Calculated properties

## Ti2ZnC MAX phase
r2SCAN results
electronic density of states at the Fermi level N(EF): 0.51 per eV per atom

## rhombohedral Sc3ZrNi4 (R-3m)
r2SCAN results
electronic density of states at the Fermi level N(EF): 0.68 per eV per atom

## monoclinic PdAgAu4 (C2/m)
r2SCAN results
electronic density of states at the Fermi level N(EF): 0.26 per eV per atom

## tetragonal Sr2Rh4GeSb3 (P-4m2)
r2SCAN results
electronic density of states at the Fermi level N(EF): 0.61 per eV per atom

## cubic ScRhPdAl (F-43m)
r2SCAN results
electronic density of states at the Fermi level N(EF): 0.58 per eV per atom

## orthorhombic Zr2CuAl (Amm2)
r2SCAN results
electronic density of states at the Fermi level N(EF): 1.05 per eV per atom

## orthorhombic ordered La2SbTe0.5S0.5 (Imma)
r²SCAN+rVV10 results
electronic density of states at the Fermi level N(EF): 0.41 per eV per atom

## trigonal VWC (P3m1)
r2SCAN results
electronic density of states at the Fermi level N(EF): 0.45 per eV per atom

## AgAu4 (I4/m)
r2SCAN results
electronic density of states at the Fermi level N(EF): 0.26 per eV per atom

## tetragonal Mg2TiCo5B2 (P4/mbm)
r2SCAN results
electronic density of states at the Fermi level N(EF): 0.33 per eV per atom

## cubic KIrO3 (Pn-3)
r2SCAN results
electronic density of states at the Fermi level N(EF): 0.29 per eV per atom

## orthorhombic La4Rh3Zn (Pmm2)
r2SCAN results
electronic density of states at the Fermi level N(EF): 0.68 per eV per atom